DFT results

According to LDA, antimony on the sulfur site (Sb_S) (site 1 of 4) in Mg2Pb5S7 (C2/m) (1 in 21) (remark: doubtful) has a net spin magnetic moment per cell of 0.082 μB and a maximum spin magnetic moment on a single atom of 0.012 μB. At the PBEsol level, antimony on the carbon site (Sb_C) in CuBC4N4 (P-43m) (1 in 16) (remark: doubtful) shows a net spin magnetic moment per cell of 0.334 μB and a maximum spin magnetic moment on a single atom of 0.075 μB.